Simulation summary

formula  space group  system  method  surface energy σ [J/m2]
(100)-oriented UTeS surface  Pnma, #62  terminated by Te over S  r2SCAN meta-GGA  0.66
(102)-oriented NdBi2O4Cl surface  P4/mmm, #123  terminated by O over O and Bi  r2SCAN meta-GGA  0.58
breyite (calcium metasilicate)  -  (100)-oriented surface, terminated by O (out of CaO) over O, Ca (out of CaO) and SiO  r2SCAN meta-GGA  0.76
(001)-oriented CeCo2Ge2 surface  I4/mmm, #139  terminated by half a plane of Ce over Ge  r2SCAN meta-GGA  1.40
(101)-oriented Fe5SiB2 surface  I4/mcm, #140  terminated by half a plane of Si over Fe  r2SCAN meta-GGA  2.66
(010)-oriented bismuth tantalate surface  Pnna, #52  terminated by half a plane of Bi over O  r2SCAN meta-GGA  0.74
(100)-oriented NbSiAs surface  P4/nmm, #129  terminated by half a plane of NbSiAs over NbSiAs  r2SCAN meta-GGA  2.05
MgGa5O8  F-43m  (110) surface, ending in half a plane of O over half a plane of Ga, half a plane of O and MgGa3O4  r2SCAN meta-GGA  0.88
CoNiSi4  P4/mmm  (001) surface, ending in half a plane of Ni over 2 Si  r2SCAN meta-GGA  2.21
Ca4BiNTe  Cmcm  (101) surface, ending in Ca4BiNTe over Ca4BiNTe  r2SCAN+rVV10  0.91
(01-12)-oriented K2SrNb6Cl18 surface  R-3, #148  terminated by K over 2 Cl  r2SCAN meta-GGA  0.23
(10-10)-oriented Sm2Zn6Ge3 surface  P-62m, #189  terminated by half a plane of Zn2Ge over Zn  r2SCAN meta-GGA  1.27
(101)-oriented La2OSe2 surface  Pnma, #62  terminated by Se (out of LaSe) over La (out of LaSe) and Se  r2SCAN+rVV10  0.71
(010)-oriented RbFeS2 surface  Immm, #71  terminated by S over Rb2Fe2S2  r2SCAN+rVV10  0.33
(101)-oriented CdZnTe2 surface  I-42d, #122  terminated by half a plane of Te over Zn  r2SCAN+rVV10  0.62
(101)-oriented MgZnZrO4 surface  Imma, #74  terminated by half a plane of Mg over Zn  r2SCAN meta-GGA  1.13
(101)-oriented Fe4Ir surface  I4/m, #87  terminated by Fe over Fe and Ir  r2SCAN meta-GGA  2.64
(110)-oriented Fe5Ga3 surface  Cmmm, #65  terminated by half a plane of FeGa over FeGa and 2 Fe  r2SCAN meta-GGA  1.62
K2Zn3(SeO3)4  C2/c  (100) surface, ending in K over Se  r2SCAN meta-GGA  0.19
(10-11)-oriented Ta10Ga6C surface  P-31m, #162  terminated by half a plane of Ta2C over TaGa  r2SCAN meta-GGA  2.64
(001)-oriented Ge(TeO3)2 surface  P21/c, #14  terminated by O over Te  r2SCAN meta-GGA  0.79
Co2FeAl  Fm-3m  (110) surface, ending in Co2FeAl over Co2FeAl  r2SCAN meta-GGA  2.53
(21-34)-oriented SrCaO2 surface  R-3m, #166  terminated by SrCaO2 over SrCaO2  r2SCAN meta-GGA  1.06
TmRh3C  Pm-3m  (111) surface, ending in half a plane of C over TmRh3  r2SCAN meta-GGA  1.96
(110)-oriented C8H14N2O9Sr surface  C2/c, #15  terminated by half a plane of O over HN  r2SCAN+rVV10  0.56
NdPO4  P6222  (11-20) surface, ending in half a plane of O over half a plane of O, half a plane of Nd2P2, half a plane of O, 2 O, half a plane of O and NdP  r2SCAN meta-GGA  0.71
(100)-oriented CaGa4O7 surface  C2/c, #15  terminated by O over Ga  r2SCAN meta-GGA  1.30
MgPdSi  P21/c  (010) surface, ending in MgPdSi over MgPdSi  r2SCAN meta-GGA  1.16
(001)-oriented YFeSi surface  P4/nmm, #129  terminated by Y over Si  r2SCAN meta-GGA  0.83
MgMo2O4  Fd-3m  (100) surface, ending in half a plane of Mo2O4 over Mg  r2SCAN+U  2.19
(010)-oriented clinopyroxene CaFeGe2O6 surface  -  terminated by 2 O over Ca  r2SCAN+U  0.85
DySb  Fm-3m  (100) surface, ending in DySb over DySb  r2SCAN+rVV10  0.78